Relaxed structures from a DFT study of these cases:
- a 2-atom Pt cluster on β-Si3N4(10-10) with 4.5 NH2 and 4.5 NH per nm²
- a single Pt adatom on β-Si3N4(10-10) with 4.5 NH2 and 4.5 NH per nm²
- a 3-atom Pt cluster on β-Si3N4(10-10) with 4.5 NH2 and 4.5 NH per nm²
- a 4-atom Pt cluster on β-Si3N4(10-10) with 4.5 NH2 and 4.5 NH per nm²
- a 5-atom Pt cluster on β-Si3N4(10-10) with 4.5 NH2 and 4.5 NH per nm²
- a 6-atom Pt cluster on β-Si3N4(10-10) with 4.5 NH2 and 4.5 NH per nm²

They can include metastable forms and reference structures, such as a clean host or a free molecule. Learned potentials proposed many of the starting structures, and made any amorphous part.

A slab (H30N54PtSi36), relaxed in r2SCAN+rVV10 with the first 48 atoms held:
121
Lattice="11.5584 0 0 -1.5723 11.451 0 0 0 27.6" pbc="T T F"
H 10.956 0.417 2
H 8.768 2.326 2
H 6.58 4.234 2
H 4.391 6.142 2
H 2.203 8.051 2
H 0.014 9.96 2
H 4.838 0.961 3.159
H 2.649 2.87 3.159
H 0.461 4.778 3.159
H 9.831 6.686 3.159
H 7.642 8.595 3.159
H 5.454 10.504 3.159
Si 10.872 0.317 3.477
Si 8.683 2.225 3.477
Si 6.495 4.134 3.477
Si 4.306 6.042 3.477
Si 2.118 7.951 3.477
Si -0.071 9.859 3.477
N 5.232 0.477 3.956
N 9.247 0.663 3.975
N 3.044 2.386 3.956
N 7.058 2.571 3.975
N 0.855 4.294 3.956
N 4.87 4.48 3.975
N 10.225 6.203 3.956
N 2.681 6.388 3.975
N 8.037 8.111 3.956
N 0.493 8.297 3.975
N 5.848 10.02 3.956
N 9.863 10.205 3.975
N 0.355 1.511 4.179
N 9.725 3.42 4.179
N 7.536 5.328 4.179
N 5.348 7.237 4.179
N 3.159 9.145 4.179
N 0.971 11.054 4.179
Si 1.998 1.186 4.629
Si -0.19 3.095 4.629
Si 9.18 5.004 4.629
Si 6.991 6.912 4.629
Si 4.803 8.82 4.629
Si 2.614 10.729 4.629
Si 6.138 1.516 4.997
Si 3.95 3.425 4.997
Si 1.761 5.333 4.997
Si -0.427 7.242 4.997
Si 8.943 9.15 4.997
Si 6.754 11.059 4.997
N 7.212 0.58 5.905
N 5.066 2.512 5.948
N 2.877 4.419 5.947
N 0.69 6.327 5.944
N 10.06 8.22 5.924
N 7.853 10.113 5.939
N 2.119 1.274 6.37
N -0.068 3.175 6.374
N 9.313 5.085 6.37
N 7.135 7.026 6.377
N 4.941 8.916 6.367
N 2.741 10.82 6.361
Si 3.264 0.372 7.321
Si 1.07 2.275 7.335
Si 10.453 4.193 7.334
Si 8.266 6.103 7.315
Si 6.058 8.019 7.335
Si 3.892 9.931 7.314
Si 7.423 0.795 7.591
Si 10.246 8.409 7.623
Si 5.221 2.67 7.667
Si 3.028 4.578 7.668
Si 0.848 6.492 7.662
Si 8.049 10.356 7.668
N 9.125 0.603 7.751
N 9.733 10.006 7.991
N 6.875 2.361 8.125
N 4.669 4.249 8.138
N 2.481 6.163 8.136
N 0.311 8.08 8.117
N 4.868 10.999 8.243
N 4.191 1.451 8.286
N 1.982 3.37 8.296
N -0.208 5.296 8.3
N 9.18 7.212 8.292
N 7.386 5.089 8.417
N 5.176 6.972 8.388
N 3.016 8.908 8.413
N 7.063 9.033 8.396
N 0.829 10.822 8.448
N 0.206 1.273 8.49
N 9.597 3.199 8.495
H 7.769 8.351 8.723
Si 10.086 1.561 8.784
Si 7.933 3.506 8.882
Si 5.739 5.402 8.866
Si 3.553 7.315 8.868
Si 1.377 9.227 8.873
Si -0.828 11.105 8.863
H 9.52 6.796 9.15
H 4.363 1.139 9.231
H 2.201 3.032 9.223
H 0.064 4.918 9.197
H 5.037 10.755 9.216
Pt 7.39 10.512 9.989
N 9.661 0.993 10.465
N -1.001 10.715 10.529
N 7.872 3.227 10.595
N 5.675 5.116 10.57
N 3.501 7.028 10.571
N 1.311 8.914 10.572
H 8.914 1.596 10.834
H 9.619 10.433 10.822
H 4.759 5.347 10.944
H 6.946 3.407 10.973
H 2.594 7.258 10.964
H 0.403 9.155 10.955
H 10.449 1.025 11.105
H 8.522 3.817 11.103
H 6.361 5.649 11.093
H 4.21 7.537 11.087
H 2.022 9.398 11.106
H -0.504 11.232 11.24

A slab (H30N54PtSi36), relaxed in r2SCAN+rVV10 with the first 48 atoms held:
121
Lattice="11.5584 0 0 -1.5723 11.451 0 0 0 27.6" pbc="T T F"
H 10.956 0.417 2
H 8.768 2.326 2
H 6.58 4.234 2
H 4.391 6.142 2
H 2.203 8.051 2
H 0.014 9.96 2
H 4.838 0.961 3.159
H 2.649 2.87 3.159
H 0.461 4.778 3.159
H 9.831 6.686 3.159
H 7.642 8.595 3.159
H 5.454 10.504 3.159
Si 10.872 0.317 3.477
Si 8.683 2.225 3.477
Si 6.495 4.134 3.477
Si 4.306 6.042 3.477
Si 2.118 7.951 3.477
Si -0.071 9.859 3.477
N 5.232 0.477 3.956
N 9.247 0.663 3.975
N 3.044 2.386 3.956
N 7.058 2.571 3.975
N 0.855 4.294 3.956
N 4.87 4.48 3.975
N 10.225 6.203 3.956
N 2.681 6.388 3.975
N 8.037 8.111 3.956
N 0.493 8.297 3.975
N 5.848 10.02 3.956
N 9.863 10.205 3.975
N 0.355 1.511 4.179
N 9.725 3.42 4.179
N 7.536 5.328 4.179
N 5.348 7.237 4.179
N 3.159 9.145 4.179
N 0.971 11.054 4.179
Si 1.998 1.186 4.629
Si -0.19 3.095 4.629
Si 9.18 5.004 4.629
Si 6.991 6.912 4.629
Si 4.803 8.82 4.629
Si 2.614 10.729 4.629
Si 6.138 1.516 4.997
Si 3.95 3.425 4.997
Si 1.761 5.333 4.997
Si -0.427 7.242 4.997
Si 8.943 9.15 4.997
Si 6.754 11.059 4.997
N 2.874 4.417 5.944
N 7.868 10.138 5.947
N 7.25 0.595 5.953
N 5.061 2.501 5.951
N 0.693 6.334 5.955
N 10.064 8.237 5.954
N 2.118 1.286 6.349
N 4.931 8.914 6.349
N 2.728 10.816 6.346
N -0.069 3.188 6.356
N 9.298 5.091 6.358
N 7.115 7.002 6.355
Si 3.24 0.365 7.288
Si 1.045 2.264 7.303
Si 10.418 4.173 7.31
Si 8.229 6.082 7.312
Si 6.047 7.992 7.306
Si 3.867 9.909 7.29
Si 7.37 0.726 7.685
Si 5.183 2.614 7.68
Si 2.992 4.532 7.667
Si 0.814 6.45 7.686
Si 10.178 8.364 7.685
Si 7.987 10.273 7.674
N 9.01 0.401 8.145
N 4.623 4.192 8.14
N 6.818 2.305 8.172
N 2.453 6.103 8.166
N 0.263 8.028 8.194
N 9.621 9.94 8.156
N 4.125 1.421 8.305
N 1.944 3.332 8.309
N -0.227 5.237 8.307
N 9.151 7.141 8.294
N 2.953 8.85 8.314
N 6.952 9.059 8.28
N 0.746 10.771 8.312
N 4.748 10.974 8.285
N 0.149 1.228 8.36
N 9.523 3.136 8.372
N 7.323 5.051 8.379
N 5.145 6.948 8.363
Si 10.082 1.559 8.844
Si 5.682 5.369 8.819
Si 3.51 7.302 8.829
Si 1.349 9.242 8.777
Si -0.866 11.11 8.834
Si 7.896 3.476 8.857
H 2.315 2.864 9.127
H 0.121 4.79 9.144
H 4.305 1.032 9.23
H 9.385 6.781 9.208
H 6.971 8.877 9.272
H 4.563 10.896 9.282
N 5.505 5.083 10.516
N 3.302 7.292 10.546
N -0.86 10.876 10.546
N 10.04 1.295 10.551
N 7.877 3.257 10.573
N 1.326 9.214 10.572
H 4.701 4.576 10.846
H 1.651 8.301 10.911
H 0.378 9.436 10.902
H 9.134 1.508 10.956
H 7.008 3.579 10.985
H 8.642 3.719 11.049
H 3.597 6.459 11.031
H 3.676 8.115 11.02
H 9.804 11.091 10.972
H -0.119 11.376 11.035
H 10.75 1.793 11.074
H 5.856 5.726 11.21
Pt 2.555 10.584 11.259

A slab (H30N54PtSi36), relaxed in r2SCAN+rVV10 with the first 48 atoms held:
121
Lattice="11.5584 0 0 -1.5723 11.451 0 0 0 27.6" pbc="T T F"
H 10.956 0.417 2
H 8.768 2.326 2
H 6.58 4.234 2
H 4.391 6.142 2
H 2.203 8.051 2
H 0.014 9.96 2
H 4.838 0.961 3.159
H 2.649 2.87 3.159
H 0.461 4.778 3.159
H 9.831 6.686 3.159
H 7.642 8.595 3.159
H 5.454 10.504 3.159
Si 10.872 0.317 3.477
Si 8.683 2.225 3.477
Si 6.495 4.134 3.477
Si 4.306 6.042 3.477
Si 2.118 7.951 3.477
Si -0.071 9.859 3.477
N 5.232 0.477 3.956
N 9.247 0.663 3.975
N 3.044 2.386 3.956
N 7.058 2.571 3.975
N 0.855 4.294 3.956
N 4.87 4.48 3.975
N 10.225 6.203 3.956
N 2.681 6.388 3.975
N 8.037 8.111 3.956
N 0.493 8.297 3.975
N 5.848 10.02 3.956
N 9.863 10.205 3.975
N 0.355 1.511 4.179
N 9.725 3.42 4.179
N 7.536 5.328 4.179
N 5.348 7.237 4.179
N 3.159 9.145 4.179
N 0.971 11.054 4.179
Si 1.998 1.186 4.629
Si -0.19 3.095 4.629
Si 9.18 5.004 4.629
Si 6.991 6.912 4.629
Si 4.803 8.82 4.629
Si 2.614 10.729 4.629
Si 6.138 1.516 4.997
Si 3.95 3.425 4.997
Si 1.761 5.333 4.997
Si -0.427 7.242 4.997
Si 8.943 9.15 4.997
Si 6.754 11.059 4.997
N 2.874 4.412 5.947
N 7.869 10.142 5.942
N 7.254 0.608 5.951
N 5.071 2.512 5.955
N 0.684 6.319 5.953
N 10.055 8.232 5.956
N -0.061 3.188 6.348
N 9.296 5.087 6.346
N 7.114 7.012 6.348
N 2.121 1.274 6.357
N 4.926 8.912 6.356
N 2.735 10.815 6.357
Si 3.24 0.354 7.311
Si 1.052 2.266 7.306
Si 10.434 4.18 7.291
Si 8.236 6.091 7.287
Si 6.039 7.986 7.303
Si 3.85 9.893 7.309
Si 7.366 0.721 7.678
Si 5.185 2.639 7.686
Si 2.993 4.546 7.675
Si 0.801 6.447 7.686
Si 10.174 8.347 7.689
Si 7.986 10.252 7.665
N 9.001 0.369 8.14
N 2.442 6.123 8.147
N 6.829 2.301 8.2
N 4.627 4.213 8.156
N 0.25 8.027 8.168
N 9.616 9.93 8.165
N 4.163 1.412 8.294
N 9.526 3.113 8.317
N 1.961 3.33 8.279
N 7.313 5.041 8.303
N -0.246 5.245 8.288
N 9.115 7.15 8.305
N 6.939 9.053 8.315
N 4.76 10.958 8.31
N 0.142 1.226 8.364
N 5.144 6.947 8.357
N 2.959 8.853 8.37
N 0.768 10.768 8.374
Si 10.061 1.551 8.804
Si 7.922 3.517 8.777
Si 5.704 5.378 8.832
Si 3.519 7.277 8.845
Si -0.863 11.103 8.836
Si 1.332 9.189 8.854
H 7.344 8.563 9.103
H 5.148 10.484 9.116
H 4.42 1.034 9.194
H 9.283 6.766 9.236
H 1.961 3.164 9.275
H -0.455 5.183 9.282
N 9.789 1.379 10.506
N 5.719 5.133 10.541
N 7.948 3.515 10.572
N 3.49 7.011 10.551
N 1.302 8.94 10.564
N -0.892 10.869 10.553
H 9.469 0.49 10.857
H 8.328 2.62 10.9
H 7.005 3.697 10.935
H 4.824 5.337 10.971
H 6.455 5.641 11.03
H 2.59 7.233 10.963
H 0.407 9.186 10.973
H 9.771 10.983 11.003
H 4.212 7.495 11.069
H 2.031 9.427 11.071
H -0.21 11.416 11.063
H 10.356 1.876 11.181
Pt 9.147 4.93 11.221

A slab (H30N54PtSi36), relaxed in r2SCAN+rVV10 with the first 48 atoms held:
121
Lattice="11.5584 0 0 -1.5723 11.451 0 0 0 27.6" pbc="T T F"
H 10.956 0.417 2
H 8.768 2.326 2
H 6.58 4.234 2
H 4.391 6.142 2
H 2.203 8.051 2
H 0.014 9.96 2
H 4.838 0.961 3.159
H 2.649 2.87 3.159
H 0.461 4.778 3.159
H 9.831 6.686 3.159
H 7.642 8.595 3.159
H 5.454 10.504 3.159
Si 10.872 0.317 3.477
Si 8.683 2.225 3.477
Si 6.495 4.134 3.477
Si 4.306 6.042 3.477
Si 2.118 7.951 3.477
Si -0.071 9.859 3.477
N 5.232 0.477 3.956
N 9.247 0.663 3.975
N 3.044 2.386 3.956
N 7.058 2.571 3.975
N 0.855 4.294 3.956
N 4.87 4.48 3.975
N 10.225 6.203 3.956
N 2.681 6.388 3.975
N 8.037 8.111 3.956
N 0.493 8.297 3.975
N 5.848 10.02 3.956
N 9.863 10.205 3.975
N 0.355 1.511 4.179
N 9.725 3.42 4.179
N 7.536 5.328 4.179
N 5.348 7.237 4.179
N 3.159 9.145 4.179
N 0.971 11.054 4.179
Si 1.998 1.186 4.629
Si -0.19 3.095 4.629
Si 9.18 5.004 4.629
Si 6.991 6.912 4.629
Si 4.803 8.82 4.629
Si 2.614 10.729 4.629
Si 6.138 1.516 4.997
Si 3.95 3.425 4.997
Si 1.761 5.333 4.997
Si -0.427 7.242 4.997
Si 8.943 9.15 4.997
Si 6.754 11.059 4.997
N 7.255 0.599 5.949
N 2.877 4.421 5.945
N 0.677 6.311 5.947
N 5.056 2.502 5.959
N 10.051 8.236 5.957
N 7.873 10.145 5.964
N 2.149 1.306 6.347
N -0.076 3.187 6.339
N 2.784 10.854 6.345
N 9.287 5.081 6.354
N 7.103 6.982 6.355
N 4.932 8.899 6.352
Si 3.197 0.309 7.285
Si 1.033 2.251 7.283
Si 10.382 4.128 7.288
Si 8.196 6.04 7.306
Si 6.02 7.949 7.305
Si 3.833 9.859 7.283
Si 7.344 0.693 7.675
Si 5.145 2.62 7.69
Si 2.958 4.517 7.677
Si 0.758 6.368 7.681
Si 10.128 8.32 7.695
Si 7.966 10.228 7.709
N 0.644 10.519 7.983
N 8.943 0.332 8.208
N 0.053 1.16 8.192
N 6.768 2.255 8.157
N 4.58 4.17 8.174
N 2.395 6.077 8.176
N 0.17 7.893 8.189
N 9.463 3.073 8.302
N 1.904 3.325 8.286
N 7.291 4.985 8.341
N -0.289 5.167 8.329
N 5.107 6.895 8.33
N 9.081 7.103 8.325
N 2.904 8.797 8.277
N 6.91 9.014 8.32
N 9.583 9.885 8.262
N 4.711 10.933 8.314
N 4.174 1.315 8.399
H 4.909 0.671 8.743
Si 1.262 9.099 8.711
Si -0.812 11.127 8.729
Si 10.044 1.52 8.787
Si 7.856 3.418 8.831
Si 5.673 5.334 8.844
Si 3.486 7.251 8.825
H 0.161 4.652 9.077
H 9.537 6.593 9.074
H 7.302 8.54 9.125
H 5.097 10.48 9.133
H 2.163 2.897 9.199
Pt 2.684 0.962 9.876
N 1.162 8.973 10.43
N 10.135 1.377 10.517
N 7.835 3.159 10.537
N 5.64 5.098 10.55
N 3.484 7.095 10.544
N -0.589 11.356 10.499
H 0.349 8.546 10.846
H 0.156 0.366 10.891
H 9.215 1.452 10.941
H 10.701 2.117 10.926
H 6.922 3.357 10.935
H 4.73 5.276 10.961
H 2.63 7.455 10.955
H 4.269 7.547 10.996
H 1.578 9.688 11.012
H 8.526 3.686 11.056
H 6.338 5.614 11.071
H -0.363 10.539 11.051

A slab (H30N54PtSi36), relaxed in PBEsol with the first 48 atoms held:
121
Lattice="11.5584 0 0 -1.5723 11.451 0 0 0 27.6" pbc="T T F"
H 10.956 0.417 2
H 8.768 2.326 2
H 6.58 4.234 2
H 4.391 6.142 2
H 2.203 8.051 2
H 0.014 9.96 2
H 4.838 0.961 3.159
H 2.649 2.87 3.159
H 0.461 4.778 3.159
H 9.831 6.686 3.159
H 7.642 8.595 3.159
H 5.454 10.504 3.159
Si 10.872 0.317 3.477
Si 8.683 2.225 3.477
Si 6.495 4.134 3.477
Si 4.306 6.042 3.477
Si 2.118 7.951 3.477
Si -0.071 9.859 3.477
N 5.232 0.477 3.956
N 9.247 0.663 3.975
N 3.044 2.386 3.956
N 7.058 2.571 3.975
N 0.855 4.294 3.956
N 4.87 4.48 3.975
N 10.225 6.203 3.956
N 2.681 6.388 3.975
N 8.037 8.111 3.956
N 0.493 8.297 3.975
N 5.848 10.02 3.956
N 9.863 10.205 3.975
N 0.355 1.511 4.179
N 9.725 3.42 4.179
N 7.536 5.328 4.179
N 5.348 7.237 4.179
N 3.159 9.145 4.179
N 0.971 11.054 4.179
Si 1.998 1.186 4.629
Si -0.19 3.095 4.629
Si 9.18 5.004 4.629
Si 6.991 6.912 4.629
Si 4.803 8.82 4.629
Si 2.614 10.729 4.629
Si 6.138 1.516 4.997
Si 3.95 3.425 4.997
Si 1.761 5.333 4.997
Si -0.427 7.242 4.997
Si 8.943 9.15 4.997
Si 6.754 11.059 4.997
N 7.259 0.603 5.955
N 5.06 2.505 5.967
N 2.879 4.422 5.955
N 0.68 6.315 5.955
N 10.054 8.238 5.963
N 7.874 10.148 5.971
N -0.068 3.194 6.344
N 2.79 10.862 6.35
N 2.159 1.316 6.352
N 9.29 5.086 6.359
N 7.106 6.984 6.361
N 4.937 8.902 6.358
Si 3.197 0.311 7.306
Si 1.04 2.254 7.294
Si 10.386 4.132 7.297
Si 8.198 6.042 7.318
Si 6.021 7.951 7.317
Si 3.835 9.863 7.291
Si 7.346 0.694 7.686
Si 5.147 2.62 7.703
Si 2.956 4.516 7.693
Si 0.757 6.365 7.695
Si 10.126 8.318 7.708
Si 7.963 10.225 7.721
N 0.628 10.492 7.952
N 8.941 0.327 8.234
N 0.046 1.155 8.185
N 6.771 2.255 8.176
N 4.576 4.166 8.201
N 2.394 6.077 8.196
N 0.164 7.884 8.222
N 9.464 3.074 8.312
N 1.889 3.334 8.324
N 5.108 6.894 8.348
N 2.906 8.798 8.291
N 9.577 9.88 8.282
N 4.714 10.931 8.341
N 4.199 1.3 8.424
N 7.291 4.986 8.359
N -0.289 5.162 8.363
N 9.086 7.094 8.358
N 6.914 9.004 8.352
H 4.96 0.637 8.739
Si 1.261 9.099 8.728
Si -0.809 11.124 8.726
Si 10.047 1.522 8.804
Si 3.487 7.252 8.85
Si 7.859 3.419 8.855
Si 5.673 5.334 8.871
H 0.25 4.583 9.019
H 9.628 6.525 9.024
H 7.395 8.468 9.083
H 5.172 10.426 9.107
H 2.196 2.845 9.214
Pt 2.688 0.943 9.823
N 10.157 1.403 10.544
N 1.177 8.99 10.46
N -0.58 11.39 10.495
N 7.837 3.166 10.569
N 5.638 5.104 10.587
N 3.478 7.101 10.576
H 0.143 0.421 10.864
H 10.715 2.178 10.92
H 6.909 3.405 10.95
H 0.339 8.588 10.876
H 9.222 1.5 10.962
H 4.712 5.324 10.978
H 2.61 7.499 10.959
H 4.265 7.584 11.017
H 1.578 9.751 11.014
H 8.531 3.722 11.075
H 6.337 5.65 11.095
H -0.364 10.572 11.068

A slab (H30N54PtSi36), relaxed in rev-vdW-DF2 with the first 48 atoms held:
121
Lattice="11.5584 0 0 -1.5723 11.451 0 0 0 27.6" pbc="T T F"
H 10.956 0.417 2
H 8.768 2.326 2
H 6.58 4.234 2
H 4.391 6.142 2
H 2.203 8.051 2
H 0.014 9.96 2
H 4.838 0.961 3.159
H 2.649 2.87 3.159
H 0.461 4.778 3.159
H 9.831 6.686 3.159
H 7.642 8.595 3.159
H 5.454 10.504 3.159
Si 10.872 0.317 3.477
Si 8.683 2.225 3.477
Si 6.495 4.134 3.477
Si 4.306 6.042 3.477
Si 2.118 7.951 3.477
Si -0.071 9.859 3.477
N 5.232 0.477 3.956
N 9.247 0.663 3.975
N 3.044 2.386 3.956
N 7.058 2.571 3.975
N 0.855 4.294 3.956
N 4.87 4.48 3.975
N 10.225 6.203 3.956
N 2.681 6.388 3.975
N 8.037 8.111 3.956
N 0.493 8.297 3.975
N 5.848 10.02 3.956
N 9.863 10.205 3.975
N 0.355 1.511 4.179
N 9.725 3.42 4.179
N 7.536 5.328 4.179
N 5.348 7.237 4.179
N 3.159 9.145 4.179
N 0.971 11.054 4.179
Si 1.998 1.186 4.629
Si -0.19 3.095 4.629
Si 9.18 5.004 4.629
Si 6.991 6.912 4.629
Si 4.803 8.82 4.629
Si 2.614 10.729 4.629
Si 6.138 1.516 4.997
Si 3.95 3.425 4.997
Si 1.761 5.333 4.997
Si -0.427 7.242 4.997
Si 8.943 9.15 4.997
Si 6.754 11.059 4.997
N 7.257 0.6 5.959
N 5.055 2.5 5.972
N 2.879 4.423 5.956
N 0.677 6.311 5.959
N 10.053 8.238 5.969
N 7.875 10.146 5.976
N -0.076 3.187 6.348
N 2.152 1.311 6.356
N 9.287 5.081 6.364
N 7.103 6.982 6.365
N 4.933 8.898 6.362
N 2.789 10.857 6.353
Si 3.208 0.318 7.3
Si 1.04 2.261 7.303
Si 10.387 4.135 7.309
Si 8.203 6.046 7.328
Si 6.027 7.956 7.326
Si 3.841 9.866 7.304
Si 7.356 0.705 7.694
Si 5.152 2.631 7.712
Si 2.969 4.53 7.696
Si 0.769 6.379 7.702
Si 10.138 8.334 7.717
Si 7.978 10.239 7.731
N 0.657 10.536 8.023
N 8.957 0.346 8.234
N 0.069 1.179 8.242
N 6.78 2.269 8.181
N 4.593 4.185 8.199
N 2.409 6.093 8.199
N 0.184 7.907 8.216
N 1.914 3.335 8.313
N 2.921 8.816 8.331
N 6.915 9.024 8.349
N 9.596 9.899 8.299
N 4.718 10.944 8.342
N 4.178 1.319 8.436
N 9.477 3.091 8.354
N 7.307 5.003 8.397
N -0.283 5.177 8.359
N 5.124 6.913 8.386
N 9.087 7.114 8.354
H 4.923 0.662 8.772
Si 10.056 1.533 8.838
Si 1.274 9.114 8.762
Si -0.795 11.144 8.787
Si 7.865 3.428 8.883
Si 5.683 5.345 8.896
Si 3.497 7.263 8.877
H 0.162 4.661 9.12
H 9.542 6.6 9.113
H 2.167 2.905 9.236
H 7.305 8.548 9.164
H 5.107 10.485 9.169
Pt 2.714 0.982 9.949
N 1.161 8.964 10.489
N 10.134 1.374 10.579
N 7.824 3.146 10.596
N 5.629 5.085 10.609
N 3.476 7.085 10.605
N -0.569 11.376 10.57
H 0.337 8.529 10.896
H 0.163 0.387 10.961
H 9.199 1.437 10.994
H 10.686 2.129 11
H 6.894 3.342 10.981
H 4.701 5.26 11.006
H 2.604 7.443 11.005
H 8.507 3.683 11.134
H 6.318 5.612 11.15
H 4.257 7.549 11.075
H 1.581 9.677 11.087
H -0.35 10.547 11.125

A slab (H30N54Pt2Si36, net moment 2 μB), relaxed in r2SCAN+rVV10 with the first 48 atoms held:
122
Lattice="11.5584 0 0 -1.5723 11.451 0 0 0 27.6" pbc="T T F"
H 10.956 0.417 2
H 8.768 2.326 2
H 6.58 4.234 2
H 4.391 6.142 2
H 2.203 8.051 2
H 0.014 9.96 2
H 4.838 0.961 3.159
H 2.649 2.87 3.159
H 0.461 4.778 3.159
H 9.831 6.686 3.159
H 7.642 8.595 3.159
H 5.454 10.504 3.159
Si 10.872 0.317 3.477
Si 8.683 2.225 3.477
Si 6.495 4.134 3.477
Si 4.306 6.042 3.477
Si 2.118 7.951 3.477
Si -0.071 9.859 3.477
N 5.232 0.477 3.956
N 9.247 0.663 3.975
N 3.044 2.386 3.956
N 7.058 2.571 3.975
N 0.855 4.294 3.956
N 4.87 4.48 3.975
N 10.225 6.203 3.956
N 2.681 6.388 3.975
N 8.037 8.111 3.956
N 0.493 8.297 3.975
N 5.848 10.02 3.956
N 9.863 10.205 3.975
N 0.355 1.511 4.179
N 9.725 3.42 4.179
N 7.536 5.328 4.179
N 5.348 7.237 4.179
N 3.159 9.145 4.179
N 0.971 11.054 4.179
Si 1.998 1.186 4.629
Si -0.19 3.095 4.629
Si 9.18 5.004 4.629
Si 6.991 6.912 4.629
Si 4.803 8.82 4.629
Si 2.614 10.729 4.629
Si 6.138 1.516 4.997
Si 3.95 3.425 4.997
Si 1.761 5.333 4.997
Si -0.427 7.242 4.997
Si 8.943 9.15 4.997
Si 6.754 11.059 4.997
N 5.065 2.499 5.945
N 2.874 4.404 5.933
N 0.681 6.321 5.935
N 10.057 8.234 5.947
N 7.264 0.603 5.961
N 7.874 10.154 5.961
N 2.119 1.276 6.348
N -0.083 3.184 6.345
N 9.287 5.107 6.351
N 7.099 7.008 6.365
N 4.911 8.904 6.368
N 2.734 10.82 6.364
Si 3.248 0.376 7.31
Si 1.065 2.286 7.286
Si 10.428 4.201 7.288
Si 8.23 6.099 7.314
Si 6.044 8.005 7.328
Si 3.862 9.915 7.325
Si 7.405 0.753 7.695
Si 5.198 2.65 7.667
Si 3.005 4.552 7.651
Si 0.821 6.457 7.654
Si 10.191 8.363 7.669
Si 8.01 10.298 7.694
N 4.648 4.235 8.112
N 2.48 6.156 8.059
N 0.276 8.037 8.139
N 9.048 0.43 8.236
N 6.834 2.33 8.161
N 9.649 9.938 8.16
N 0.17 1.246 8.343
N 4.162 1.442 8.28
N 9.517 3.176 8.34
N 1.974 3.345 8.252
N -0.23 5.269 8.266
N 9.146 7.163 8.305
N 6.969 9.078 8.292
N 4.796 10.98 8.283
N 7.337 5.085 8.408
N 5.156 6.988 8.449
N 2.968 8.895 8.436
N 0.783 10.806 8.405
Si 7.9 3.502 8.843
Si 3.499 7.293 8.842
Si 1.31 9.222 8.846
Si -0.867 11.138 8.828
Si 10.134 1.656 8.851
Si 5.694 5.382 8.852
H 1.744 3.374 9.249
H -0.075 4.965 9.234
H 9.473 6.727 9.157
H 7.158 8.753 9.229
H 3.932 1.473 9.262
H 4.827 10.781 9.271
N 5.525 5.046 10.534
N -1.116 11.053 10.545
N 10.29 1.821 10.615
N 7.896 3.262 10.56
N 3.225 6.994 10.588
N 1.15 8.987 10.556
H 4.628 4.727 10.88
H 0.483 8.313 10.9
H -1.124 10.123 10.936
H 10.665 0.954 11.004
H 9.378 2.041 11.022
H 6.968 3.38 10.951
H 8.515 3.905 11.046
H 2.669 7.771 10.961
H 1.067 0.19 11.104
Pt 0.148 3.523 11.148
Pt 1.839 5.16 11.052
H 4.088 6.912 11.114
H 6.046 5.544 11.24
H 1.261 9.758 11.194

A slab (H30N54Pt2Si36), relaxed in r2SCAN+rVV10 with the first 48 atoms held:
122
Lattice="11.5584 0 0 -1.5723 11.451 0 0 0 27.6" pbc="T T F"
H 10.956 0.417 2
H 8.768 2.326 2
H 6.58 4.234 2
H 4.391 6.142 2
H 2.203 8.051 2
H 0.014 9.96 2
H 4.838 0.961 3.159
H 2.649 2.87 3.159
H 0.461 4.778 3.159
H 9.831 6.686 3.159
H 7.642 8.595 3.159
H 5.454 10.504 3.159
Si 10.872 0.317 3.477
Si 8.683 2.225 3.477
Si 6.495 4.134 3.477
Si 4.306 6.042 3.477
Si 2.118 7.951 3.477
Si -0.071 9.859 3.477
N 5.232 0.477 3.956
N 9.247 0.663 3.975
N 3.044 2.386 3.956
N 7.058 2.571 3.975
N 0.855 4.294 3.956
N 4.87 4.48 3.975
N 10.225 6.203 3.956
N 2.681 6.388 3.975
N 8.037 8.111 3.956
N 0.493 8.297 3.975
N 5.848 10.02 3.956
N 9.863 10.205 3.975
N 0.355 1.511 4.179
N 9.725 3.42 4.179
N 7.536 5.328 4.179
N 5.348 7.237 4.179
N 3.159 9.145 4.179
N 0.971 11.054 4.179
Si 1.998 1.186 4.629
Si -0.19 3.095 4.629
Si 9.18 5.004 4.629
Si 6.991 6.912 4.629
Si 4.803 8.82 4.629
Si 2.614 10.729 4.629
Si 6.138 1.516 4.997
Si 3.95 3.425 4.997
Si 1.761 5.333 4.997
Si -0.427 7.242 4.997
Si 8.943 9.15 4.997
Si 6.754 11.059 4.997
N 7.247 0.601 5.943
N 5.066 2.513 5.947
N 2.877 4.422 5.947
N 0.689 6.322 5.939
N 10.058 8.22 5.936
N 7.873 10.142 5.945
N 2.123 1.277 6.364
N -0.065 3.189 6.361
N 9.309 5.109 6.363
N 7.096 6.99 6.352
N 4.909 8.903 6.356
N 2.74 10.821 6.362
Si 3.262 0.375 7.311
Si 1.074 2.296 7.308
Si 10.434 4.197 7.311
Si 8.238 6.104 7.316
Si 6.051 8.001 7.31
Si 3.869 9.908 7.315
Si 7.377 0.74 7.665
Si 5.2 2.662 7.673
Si 3.015 4.569 7.673
Si 0.829 6.465 7.657
Si 10.185 8.358 7.654
Si 7.991 10.262 7.681
N 9.026 0.423 8.1
N 6.837 2.324 8.146
N 4.648 4.237 8.148
N 2.459 6.147 8.148
N 0.275 8.043 8.107
N 9.671 9.955 8.086
N 4.159 1.448 8.31
N 1.984 3.349 8.309
N -0.197 5.254 8.278
N 9.141 7.178 8.293
N 6.949 9.072 8.279
N 4.767 10.987 8.309
N 0.172 1.258 8.388
N 9.549 3.162 8.398
N 7.348 5.064 8.382
N 5.152 6.971 8.381
N 2.965 8.888 8.399
N 0.793 10.794 8.397
Si 10.084 1.571 8.792
Si 7.903 3.493 8.849
Si 1.322 9.2 8.822
Si -0.859 11.127 8.774
Si 5.72 5.402 8.863
Si 3.532 7.307 8.855
H 4.521 1.001 9.143
H 2.363 2.892 9.128
H -0.057 4.97 9.236
H 8.81 7.324 9.245
H 5.08 10.585 9.186
H 6.992 8.883 9.307
N 1.039 9.008 10.528
N 9.987 1.309 10.562
N 7.881 3.217 10.563
N 5.689 5.126 10.568
N 3.492 7.051 10.563
N -1.029 11.029 10.559
H 0.598 8.152 10.832
H 9.08 1.674 10.886
H 6.95 3.363 10.944
H -0.466 10.24 10.902
H 0.907 0.41 11.022
H 4.782 5.353 10.964
H 2.596 7.089 11.023
Pt 8.527 10.678 10.976
H 10.693 1.835 11.076
H 8.493 3.856 11.064
H 6.381 5.684 11.062
H 4.167 7.594 11.092
H 1.746 9.298 11.188
Pt 7.369 8.676 11.482
